Computed values

hydroxylated α-cristobalite SiO2(101) (single silanols, 4.9 OH/nm²), surface O atom (bonded to Si, and to Si of the adsorbate; 0.1 Å above the adsorbate-free surface's top heavy atom) beside the adsorbed product of the step O-H* + SiMe3(OEt) → O-SiMe2(OEt)* + CH4, coverage = 0.61/nm2 by r²SCAN on r²SCAN+rVV10 geometries (remark: the product may have lower forms) => ground-state partial charge on O from Bader analysis -1.63 e, Bader atomic charge q(O) in the core-hole final state, hole charge counted -0.90 e
amorphous Al2O3 with 7.2 OH per nm², surface O atom (bonded to O and 2 Al; 2.3 Å below the adsorbate-free surface's top heavy atom) beside reacted F2 (split into 2 × F (on Al)), coverage 0.90 per nm² by r²SCAN on r²SCAN+rVV10 geometries (remark: one small patch, and a learned potential made the glass; the surface is metastable, as it has a lower form; other products may be lower; less sure, as electrons probably drifted into a level that the hole pulls down) => Bader atomic charge q(O) in the core-hole final state, hole charge counted -0.51 e
monoclinic HfO2 in P21/c, vanadium (V, which isn't a vacancy) on Hf's site, charge +1 by DFT (r2SCAN) => average partial charge from Bader analysis of 2 oxygen atoms 1.8 Å away from the defect center -1.09 e, 2-atom average QTAIM charge for the lower-valued of 2 kinds of O site 2.0 Å from the defect centre -1.25 e, q_Bader(O) for one atom 2.0 Å from the defect center (higher of 2 distinct values at this distance) -1.18 e, average partial charge from Bader analysis of 2 oxygen atoms 2.4 Å away from the defect center -1.30 e, q_Bader(Hf) for one atom 3.2 Å from the defect center 2.65 e, average partial charge from Bader analysis of 2 hafnium atoms 3.4 Å away from the defect center 2.66 e